First-principles data

With r2SCAN+rVV10//rev-vdW-DF2, we obtain for dissociation of adsorbed SiCl2I2 into SiCl2I* and I* on Si-terminated NbSi2(10-12) (remark: not checked against measurements) a reaction energy (each species adsorbed separately) of -1.63 eV. With rev-vdW-DF2//r2SCAN+rVV10, we obtain for the reaction Si(OH)(OtBu)3 → C12H27O4Si* + H* (by O-H scission; Si(OH)(OtBu)3 = tris(tert-butoxy)(hydroxy)silane) on Ru (0001), bare (slab cell with a surface area of 1.01 nm²) (remark: not checked against measurements) a reaction energy (from the separated reactants to the adsorbed products, with the surface annealed) of -2.23 eV. Calculations on the reaction Hf-N + H2O → Hf-OH + H-N of one molecule with one Hf-N bond in amorphous Hf2Si2O5N2 (mean over 3 typical bonds) with r2SCAN+rVV10 (remark: this method missed its lab check on reaction energies; a learned potential made the glass; the search is unsure in glasses with a metal; many such bonds gave no path; at some sites the attacked bond doesn't fully break) yield a reaction energy (from the free gas and the empty glass, negative if favourable) of 0.21 eV. Calculations on the reaction [I]* + Hf(NMe2)4 → NMe2* + [I]Hf(NMe2)3 (Hf(NMe2)4 = tetrakis(dimethylamido)hafnium) at a full inhibitor layer of iodoethane (bound by EtI → C2H5* + I*; 1.7 per nm²), less one molecule per cell, on amorphous HfO2 surface with an OH density of 6.7 nm⁻² (slab cell with a surface area of 1.19 nm²) with r2SCAN+rVV10 (remark: not checked against measurements; one patch of a glass that a learned potential made; other bonds change too; the separated products may be too high) yield a reaction energy (from the separated reactants to the separated products) of -0.69 eV. With r2SCAN+rVV10//rev-vdW-DF2, we obtain for cyclo[C(CH2CH3)(SiI2)CHCHCHCH]* → cyclo[C(CH2CH3)(SiI)CHCHCHCH]* + I* on Ni/Si-terminated NiSi(111) (remark: not checked against measurements) a reaction energy (each species adsorbed separately) of -0.59 eV. With r2SCAN+rVV10//rev-vdW-DF2, we obtain for the reaction MoO(OH)N* + H* → MoON* + H2O* on Mo/N-terminated β-Mo2N(001) (remark: this method puts whole depositions too far uphill) a reaction energy (each species adsorbed separately) of 1.40 eV. With r2SCAN+rVV10, we obtain for the reaction nPrCOOH → C4H7O2* + H* (by O-H scission; nPrCOOH = butanoic acid) on amorphous Al2O3 surface with an OH density of 7.2 nm⁻² (slab cell with a surface area of 1.11 nm²) (remark: not checked against measurements; one patch of a glass that a learned potential made; the slab has a lower form) a reaction energy (from the separated reactants to the adsorbed products, with the surface annealed) of -1.51 eV. Calculations on the reaction ethanedithiol → C2H5S2* + H* (by S-H scission, on the surface's metal atoms; ethanedithiol = 1,2-ethanedithiol) on clean TiN(100) (slab cell with a surface area of 1.16 nm²) with RPBE//r2SCAN+rVV10 (remark: not checked against measurements) yield a reaction energy (from the separated reactants to the adsorbed products) of -0.14 eV. With RPBE//rev-vdW-DF2, we obtain for the CH3CCCCH3 + O → CH3CCCCH2 + OH reaction with all species adsorbed on Mo(110) (remark: not checked against measurements) a reaction energy (each species adsorbed separately) of 1.09 eV. Calculations on CF2O(a) → CFO(a) + F(a) on the W(110) facet with r2SCAN+rVV10//rev-vdW-DF2 (remark: not checked against measurements) yield a reaction energy (each species adsorbed separately) of -1.98 eV. With optB88-vdW//rev-vdW-DF2, we obtain for *SiH2F → *SiHF + *H on t-WSi2(112) (tetragonal phase, Si-terminated) (remark: not checked against measurements; the surface itself rearranges) a reaction energy (each species adsorbed separately) of -0.31 eV. With rev-vdW-DF2, we obtain for Rh(211): cyclo[C(CHCH)CHCHCHCH]* → cyclo[C(CHCH)CCHCHCH]* + H* (remark: not checked against measurements) a reaction energy (each species adsorbed separately) of -0.11 eV. With rev-vdW-DF2, we obtain for the reaction NiCp2* + O* → Ni(cyclo[CCHCHCHCH])(Cp)* + OH* on Ni(111) (remark: this method puts whole depositions too far uphill) a reaction energy (each species adsorbed separately) of -1.65 eV. With optB88-vdW//rev-vdW-DF2, we obtain for the reaction Ta(N(CH3)2)2N* → Ta(N(CH3)2)2* + N* on N-terminated ε-TaN(10-11) (remark: this method puts whole depositions too far uphill) a reaction energy (each species adsorbed separately) of 1.32 eV. With optB88-vdW//r2SCAN+rVV10, we obtain for the reaction O-H* + Ta(NtBu)(NMe2)3 → O-Ta(NHtBu)(NMe2)3* (Ta(NtBu)(NMe2)3 = (tert-butylimido)tris(dimethylamido)tantalum) on amorphous SiO2 surface with an OH density of 4.1 nm⁻² (slab cell with a surface area of 1.45 nm²) (remark: not checked against measurements; one patch of a glass that a learned potential made; the reference surface relaxed to a lower form; the slab has a lower form) a reaction energy (from the separated reactants to the adsorbed products) of -2.73 eV. With r2SCAN+rVV10//rev-vdW-DF2, we obtain for the reaction CHCH2OH* → CCH2OH* + H* on Co(0001) (remark: not checked against measurements) a reaction energy (each species adsorbed separately) of -0.10 eV. With r2SCAN+rVV10, we obtain for the reaction HCOOH → O2CH* + H* (by O-H scission, opening one of the surface's Si-N bonds) on amorphous Si3N4 with 4.3×10¹⁴ cm⁻² NH2 and 4.3×10¹⁴ cm⁻² NH (slab cell with a surface area of 1.16 nm²) (remark: not checked against measurements; its edge-sharing tetrahedra may be unusually reactive; one patch of a glass that a learned potential made; the slab has a lower form) a reaction energy (from the separated reactants to the adsorbed products) of -0.95 eV. With RPBE//rev-vdW-DF2, we obtain for the reaction SiClI2* → SiClI* + I* on Mo/Si-terminated tetragonal MoSi2(110) (remark: not checked against measurements) a reaction energy (each species adsorbed separately) of 0.12 eV. With r2SCAN+rVV10, we obtain for the reaction SiH2Cl* → SiH2* + Cl* (decomposition of an adsorbed fragment; the group's Cl moves to a surface Si atom that is three or more bonds from its site, and its Si atom bonds to a surface Si atom that is two bonds from its site) at the two atoms of one dimer (Si-SiH2Cl and Si-Cl) on otherwise clean Si(001)-2×1 with one Ge atom substituted at the nearest equivalent top-layer site that is not bonded to the site (lateral cell area of 2.36 nm²) (remark: not checked against measurements; the path was followed in a higher electronic state) a reaction energy of -0.72 eV. Calculations on the reaction SiCl2OCH3* → SiClOCH3* + Cl* on Si-terminated TaSi2(10-12) with optB88-vdW//rev-vdW-DF2 (remark: not checked against measurements) yield a reaction energy (each species adsorbed separately) of 0.15 eV. With rev-vdW-DF2, we obtain for the dissociation of adsorbed CHNH to adsorbed CNH and H on Sc/Si-terminated ScSi(010) (unit cell with c < a < b) (remark: not checked against measurements) a reaction energy (each species adsorbed separately) of 0.02 eV. Calculations on N–Si bond scission of SiN* to N* + Si* over the Al/Ni termination of NiAl(110) with RPBE//rev-vdW-DF2 (remark: not checked against measurements) yield a reaction energy (each species adsorbed separately) of 0.45 eV. Calculations on the reaction Si-H* + Mo(C6H6)2 → Si-Mo(C6H6)(C6H6·H)* on H/Si(100)-(2×1) at one H per dimer atom (slab cell with a surface area of 1.18 nm²) with r2SCAN+rVV10 (remark: not checked against measurements; a structure isn't fully relaxed) yield a reaction energy (from the separated reactants to the adsorbed products) of -0.33 eV. Calculations on the reaction Al(CH3)ClF* → Al(CH3)F* + Cl* on Al-terminated γ-TiAl(110) with r2SCAN+rVV10//rev-vdW-DF2 (remark: this method puts whole depositions too far uphill; the slab's lower magnetic state isn't used) yield a reaction energy (each species adsorbed separately) of 0.27 eV.